DFT results

Formula  Symmetry  Method  Result
Ag2B2Se3S  C2, monoclinic  r²SCAN  single-crystal elastic constant C44 19.1 GPa; single-crystal elastic constant C55 23.7 GPa; single-crystal elastic constant C66 26.5 GPa; single-crystal elastic constant C15 -10.8 GPa; single-crystal elastic constant C25 4.9 GPa; single-crystal elastic constant C35 -0.9 GPa
Zr6CoSe2  P-62m, hexagonal  r²SCAN  single-crystal elastic constant C11 216 GPa; single-crystal elastic constant C12 84.6 GPa; single-crystal elastic constant C13 83.9 GPa; single-crystal elastic constant C33 217 GPa; single-crystal elastic constant C44 78.8 GPa
W2NCl8  P-1, triclinic  r2SCAN+U+rVV10  single-crystal elastic constant C11 26.3 GPa; single-crystal elastic constant C12 1.2 GPa; single-crystal elastic constant C13 7.8 GPa; single-crystal elastic constant C22 26.4 GPa; single-crystal elastic constant C23 9.9 GPa; single-crystal elastic constant C33 64.8 GPa
Ca2RhTaO6  P21/c  r²SCAN  single-crystal elastic constant C44 85.4 GPa; single-crystal elastic constant C55 68.2 GPa; single-crystal elastic constant C66 131 GPa; single-crystal elastic constant C15 -4.0 GPa; single-crystal elastic constant C25 -9.9 GPa; single-crystal elastic constant C35 25.3 GPa
VMo  Pm-3m  r²SCAN  single-crystal elastic constant C11 401 GPa; single-crystal elastic constant C12 157 GPa; single-crystal elastic constant C44 42.5 GPa
EuPO4  P21/c  r²SCAN  single-crystal elastic constant C44 53.7 GPa; single-crystal elastic constant C55 52.7 GPa; single-crystal elastic constant C66 52.3 GPa; single-crystal elastic constant C15 1.8 GPa; single-crystal elastic constant C25 -15.0 GPa; single-crystal elastic constant C35 -16.2 GPa
Rh4ZnAl5  P4/mmm, tetragonal  r²SCAN  single-crystal elastic constant C11 277 GPa; single-crystal elastic constant C12 136 GPa; single-crystal elastic constant C13 135 GPa; single-crystal elastic constant C33 235 GPa; single-crystal elastic constant C44 109 GPa; single-crystal elastic constant C66 95.9 GPa
C10H24Mn2O14  P-1  r2SCAN+rVV10  single-crystal elastic constant C44 7.9 GPa; single-crystal elastic constant C55 13.2 GPa; single-crystal elastic constant C66 14.0 GPa; single-crystal elastic constant C14 4.0 GPa; single-crystal elastic constant C15 -14.6 GPa; single-crystal elastic constant C16 -3.9 GPa
Mg8Pt2In  C2/m  r²SCAN  single-crystal elastic constant C11 95.9 GPa; single-crystal elastic constant C12 33.6 GPa; single-crystal elastic constant C13 29.1 GPa; single-crystal elastic constant C22 92.2 GPa; single-crystal elastic constant C23 31.0 GPa; single-crystal elastic constant C33 83.9 GPa
Ga2Te2Se  Cc  r2SCAN+rVV10  single-crystal elastic constant C11 50.1 GPa; single-crystal elastic constant C12 23.2 GPa; single-crystal elastic constant C13 11.4 GPa; single-crystal elastic constant C22 68.9 GPa; single-crystal elastic constant C23 14.6 GPa; single-crystal elastic constant C33 96.0 GPa
VCrRuGa  F-43m, cubic  r²SCAN  single-crystal elastic constant C11 278 GPa; single-crystal elastic constant C12 144 GPa; single-crystal elastic constant C44 131 GPa
Ba4BiTe2Br  I4/mmm, tetragonal  r2SCAN+rVV10  single-crystal elastic constant C11 75.7 GPa; single-crystal elastic constant C12 7.5 GPa; single-crystal elastic constant C13 7.8 GPa; single-crystal elastic constant C33 64.4 GPa; single-crystal elastic constant C44 10.3 GPa; single-crystal elastic constant C66 11.1 GPa
BiNiSbO6  P42nm  r2SCAN+U  single-crystal elastic constant C11 215 GPa; single-crystal elastic constant C12 147 GPa; single-crystal elastic constant C13 126 GPa; single-crystal elastic constant C33 371 GPa; single-crystal elastic constant C44 81.3 GPa; single-crystal elastic constant C66 172 GPa
Sr2ScGaTe5  Cmc2_1, orthorhombic  r2SCAN+rVV10  single-crystal elastic constant C44 15.9 GPa; single-crystal elastic constant C55 31.4 GPa; single-crystal elastic constant C66 21.2 GPa
CaNbO3  P-1, triclinic  r²SCAN  single-crystal elastic constant C44 63.4 GPa; single-crystal elastic constant C55 61.8 GPa; single-crystal elastic constant C66 57.9 GPa; single-crystal elastic constant C14 9.5 GPa; single-crystal elastic constant C15 -27.1 GPa; single-crystal elastic constant C16 -6.6 GPa
CuInHfS3  Cmcm, orthorhombic  r²SCAN  single-crystal elastic constant C11 119 GPa; single-crystal elastic constant C12 20.4 GPa; single-crystal elastic constant C13 16.2 GPa; single-crystal elastic constant C22 53.4 GPa; single-crystal elastic constant C23 15.6 GPa; single-crystal elastic constant C33 145 GPa
CsCr5Te8  C2/m, monoclinic  r2SCAN+rVV10  single-crystal elastic constant C44 26.2 GPa; single-crystal elastic constant C55 22.7 GPa; single-crystal elastic constant C66 23.6 GPa; single-crystal elastic constant C15 2.2 GPa; single-crystal elastic constant C25 5.0 GPa; single-crystal elastic constant C35 7.3 GPa
BaCrS3  Pnma, orthorhombic  r²SCAN  single-crystal elastic constant C44 23.8 GPa; single-crystal elastic constant C55 13.0 GPa; single-crystal elastic constant C66 0.9 GPa
Li2O  Pnma  r²SCAN  single-crystal elastic constant C44 20.6 GPa; single-crystal elastic constant C55 51.1 GPa; single-crystal elastic constant C66 66.9 GPa
MnIn2Cr2S6  C2/m, monoclinic  r²SCAN  single-crystal elastic constant C46 11.2 GPa
C5H10N3O4P  P-1, triclinic  r2SCAN+rVV10  single-crystal elastic constant C24 -1.0 GPa; single-crystal elastic constant C25 0.2 GPa; single-crystal elastic constant C26 0.4 GPa; single-crystal elastic constant C34 6.2 GPa; single-crystal elastic constant C35 1.9 GPa; single-crystal elastic constant C36 0.7 GPa
V13Al3  Amm2  r²SCAN  single-crystal elastic constant C44 93.1 GPa; single-crystal elastic constant C55 61.1 GPa; single-crystal elastic constant C66 74.6 GPa
La6SiSe2S3  C2/m  r2SCAN+rVV10  single-crystal elastic constant C44 79.3 GPa; single-crystal elastic constant C55 33.6 GPa; single-crystal elastic constant C66 29.0 GPa; single-crystal elastic constant C15 23.5 GPa; single-crystal elastic constant C25 -12.0 GPa; single-crystal elastic constant C35 -10.5 GPa
Cu2InTe2S  Cc, monoclinic  r2SCAN+rVV10  single-crystal elastic constant C46 -6.0 GPa